PbSSnTe(11-20) surface (space group R3m), 8.8 Å film | PBE0@PBE | calculated band gap E_g: 2.07 eV
ordered AlP0.5Sb0.5(11-20) surface (space group P3m1), 14.3 Å film | r²SCAN | ionization potential: 4.94 eV
C2TiW(11-20) surface (space group R-3m), 4.6 Å film | GGA-PBEsol | calculated band gap E_g: 0.00 eV
Ga2In2SeTe3 (space group Fmm2) | GGA-PBEsol | volume: 27.6 Å^3/atom
C2SiZr (space group P3m1), Nb substitutional on Zr (Nb_Zr) (site 1 of 3), 8.33% Nb | GGA-PBEsol (remark: doubtful) | net spin magnetic moment per cell: 0.245 μB | max. atomic spin moment m_s: 0.033 μB
hcp Pd (space group P63/mmc), (10-10) surface, 7.1 Å film | GGA-PBEsol | nearest-neighbor distance averaged over all atoms: 2.657 angstrom | slab thickness between the outermost nuclei: 4.644 angstrom | min. internuclear distance: 2.657 angstrom
CoHgO4Pd2(100) surface (space group C2/m), 11.8 Å film | LDA | nearest-neighbor distance averaged over all atoms: 1.890 angstrom | slab thickness between the outermost nuclei: 11.37 angstrom | min. internuclear distance: 1.791 angstrom
F8PdPt (space group C2) | PET-MAD-S 1.6 (machine-learned potential) | volume: 12.7 Å^3/atom
ordered Si0.5Sn0.125Ge0.375 (space group Pm) | PET-OMAD-S (machine-learned potential) | heat of formation: 0.06 eV per atom
ordered Zr0.5Hf0.5O2 (space group Pc) | r²SCAN | mass density: 7.965 g cm⁻³ | nearest-neighbor distance averaged over all atoms: 2.076 angstrom | length of lattice vector a: 5.125 angstrom | lattice parameter b: 5.193 angstrom | c: 5.300 angstrom | β (conventional cell): 99.41 degrees
rutile TiO2 (space group P42/mnm), neutral F interstitial, 24-atom cell | GGA-PBEsol | net spin magnetic moment per cell: 1 μB | max. atomic spin moment m_s: 0.393 μB
beta-gallium(II) sulfide, two-dimensional (2D) nanosheet, 2 layers | r2SCAN+D3(BJ) (remark: doubtful) | directionally averaged hole effective mass (harmonic mean): 4.284 m_0
Al2As3Ga (space group Imm2), neutral Al vacancy (V_Al), 30-atom cell, from the pure elements | PBE+D3(BJ) (remark: doubtful: it includes the strain energy of another functional's geometry) | formation energy E_f: 3.92 eV
Hf4N3 (space group R3m), neutral N vacancy (V_N) (site 1 of 3), 28-atom cell, Hf-rich | GGA-PBEsol | formation energy E_f: 0.05 eV
FeNi(11-20) surface (space group P-6m2), 7.4 Å film | r²SCAN (remark: doubtful: it includes the strain energy of another functional's geometry) | γ_surf: 2.22 J m-2
bcc iron | GGA-PBEsol | length of lattice vector a: 2.785 angstrom | mass density: 8.590 g cm⁻³ | nearest-neighbor distance averaged over all atoms: 2.412 angstrom | min. internuclear distance: 2.412 angstrom [expt.: a = 2.87 Å (α), density 7.9 g/cm³ (α bcc)]
fluorite-type CoSi2 (space group Fm-3m), (111) surface, 15.3 Å film | LDA | nearest-neighbor distance averaged over all atoms: 2.277 angstrom | slab thickness between the outermost nuclei: 13.54 angstrom | min. internuclear distance: 2.258 angstrom
S2SeTeZr2 (space group Pm), two-dimensional (2D) nanosheet, 3 layers | PBE+D3(BJ) (remark: doubtful) | average DOS within approximately ±0.2 eV of the Fermi level: 0.127 states/eV per atom
Li2TiF6 (space group P42/mnm) | HSE | calculated band gap E_g: 6.67 eV
arsenic trisulfide (space group P21/c), two-dimensional (2D) nanosheet, 2 layers | SevenNet-0+D3(BJ) (machine-learned potential) | cleaving energy: 0.46 J m-2
Ti2TaN3 (space group P-3m1), neutral Ta vacancy, 48-atom cell, from the pure elements | GGA-PBEsol | formation energy E_f: 0.59 eV
AlAs2Ga2P (space group P3m1) | PBE0@PBE | calculated band gap E_g: 2.23 eV
ordered Zr0.5Ti0.5Pb (space group Pmma) | PET-MAD-S 1.6 (machine-learned potential) (remark: doubtful) | modulus of rigidity (Hill average): 34.20 GPa | aggregate Young's modulus Y (VRH): 90.19 GPa | ν_H: 0.319
Ga3Te4 (space group Fd-3m) | PET-MAD-S 1.6 (machine-learned potential) | bulk elastic modulus: 46 GPa